Simulation summary

pristine Rh(111), ordered monolayer of the thiol C6H6S (R-SH → RS* + ½ H2, R = phenyl), 3.22 molecules per nm², 1 per cell by rev-vdW-DF2 (remark: this kind of calculation missed its lab check; such changes were mostly too negative) -> change in work function on coating -1.58 eV
pristine Ir(111), ordered monolayer of the alkyne C10H18 (R-C≡CH → RCC* + ½ H2, R = octyl), 3.93 molecules per nm², 1 per cell by optB88-vdW on rev-vdW-DF2 geometries (remark: this kind of calculation missed its lab check; such changes were mostly too negative; noisy by about 0.05 eV) -> change in work function on coating -1.84 eV
pristine Al(111), ordered monolayer of the phosphonic acid C2H7O3P (R-PO(OH)2 → RPO3H* + ½ H2, R = ethyl), 4.15 molecules per nm², 2 per cell by r²SCAN+rVV10 on rev-vdW-DF2 geometries (remark: this kind of calculation missed its lab check; such changes were mostly too negative; a thicker slab binds a little more weakly) -> change in work function on coating -1.97 eV
pristine Pt(111), ordered monolayer of the phosphonic acid C18H39O3P (R-PO(OH)2 → RPO3* + H2, R = octadecyl), 4.28 molecules per nm², 2 per cell by rev-vdW-DF2 (remark: this kind of calculation missed its lab check; such changes were mostly too negative) -> change in work function on coating -1.56 eV
bare tetragonal SrTiO3(001), TiO2-ended, ordered monolayer of the carboxylic acid C13H26O2 (R-COOH → RCOO* + H*, R = dodecyl, H* on a surface anion), 4.95 molecules per nm², 3 per cell by r²SCAN+rVV10 on rev-vdW-DF2 geometries (remark: this kind of calculation missed its lab check; such changes were mostly too negative) -> change in work function on coating (the step in the vacuum level, with no band bending) -0.77 eV
bare α-Al2O3(1-102), ordered monolayer of the carboxylic acid C5H10O2 (R-COOH → RCOO* + H*, R = butyl, H* on a surface anion), 4.11 molecules per nm², 1 per cell by r²SCAN+rVV10 on rev-vdW-DF2 geometries (remark: this kind of calculation missed its lab check; such changes were mostly too negative) -> change in work function on coating (the step in the vacuum level, with no band bending) -1.46 eV
pristine Ni(111), ordered monolayer of the amine C12H27N (R-NH2 → RNH2*, R = dodecyl), 3.85 molecules per nm², 1 per cell by BEEF-vdW on rev-vdW-DF2 geometries (remark: this kind of calculation missed its lab check; such changes were mostly too negative) -> change in work function on coating -2.63 eV
pristine (0001) surface of hexagonal La2O3, ordered monolayer of the alcohol C4H10O (R-OH → RO* + H*, R = butyl, H* on a surface anion), 4.99 molecules per nm², 2 per cell by optB88-vdW on rev-vdW-DF2 geometries (remark: this kind of calculation missed its lab check; such changes were mostly too negative; includes a rearrangement of the surface) -> change in work function on coating (the step in the vacuum level, with no band bending) -0.88 eV